First-principles data

- Sc2TiMnSi2 [P-4m2], (001) surface, 7.0 Å film: PBEsol mean distance to the nearest neighbour 2.596 Å, distance between the film's outermost nuclei 4.703 Å, shortest distance between two atoms 2.542 Å
- orthorhombic GeNb5 (0 1 0) [Cmmm], 13.5 Å thin film: r2SCAN mean distance to the nearest neighbour 2.779 Å, distance between the film's outermost nuclei 11.21 Å, shortest distance between two atoms 2.755 Å
- CGaTi2 MAX phase (11-20) [P63/mmc], 6.1 Å thin film: r2SCAN mean distance to the nearest neighbour 2.182 Å, distance between the film's outermost nuclei 4.444 Å, shortest distance between two atoms 1.993 Å
- monoclinic AuCa4Pt (0 0 1) [C2/c], 5.5 Å thin film: r2SCAN mean distance to the nearest neighbour 2.834 Å, distance between the film's outermost nuclei 3.656 Å, shortest distance between two atoms 2.778 Å
- tetragonal HgMgSe2 (1 1 0) [I-42d], 10.6 Å thin film: HSE06 mean distance to the nearest neighbour 2.560 Å, distance between the film's outermost nuclei 9.004 Å, shortest distance between two atoms 2.509 Å
- Ti4Nb3Pt2 [P-3m1], (0001) surface, 8.4 Å film: r2SCAN mean distance to the nearest neighbour 2.631 Å, distance between the film's outermost nuclei 7.207 Å, shortest distance between two atoms 2.548 Å
- Sn3As2S6 [P-3], (10-11) surface, 4.4 Å film: HSE06 mean distance to the nearest neighbour 2.375 Å, distance between the film's outermost nuclei 2.858 Å, shortest distance between two atoms 2.258 Å
- CCr2Pd2, (10-11) surface slab, approximately 7 Å thick, indexed in the ordered unit cell, with Fe on the outermost Cr sites: PBEsol mean distance to the nearest neighbour 2.186 Å, height between the outermost atoms 6.016 Å, distance from a replaced site to the nearest atom of the rest of the film 1.892 Å
- AuSn4, (001) surface slab, approx. thickness 10 Å, Ag instead of the outermost Sn: PBEsol mean distance to the nearest neighbour 2.738 Å, height between the outermost atoms 7.521 Å, distance from a replaced site to the nearest atom of the rest of the film 2.711 Å
- Ta2Al3 [Fdd2], (100) surface, 4.6 Å film: r2SCAN mean distance to the nearest neighbour 2.715 Å, distance between the film's outermost nuclei 3.413 Å, shortest distance between two atoms 2.686 Å
- LiMgPdSn-type CoCrFeGe (1 1 0), 4.0 Å thin film: PBEsol (remark: doubtful) mean distance to the nearest neighbour 2.353 Å, distance between the film's outermost nuclei 2.318 Å, shortest distance between two atoms 2.308 Å
- NbPt2Pd6 [C2/m], (001) surface, 5.9 Å film: r2SCAN mean distance to the nearest neighbour 2.711 Å, distance between the film's outermost nuclei 3.840 Å, shortest distance between two atoms 2.707 Å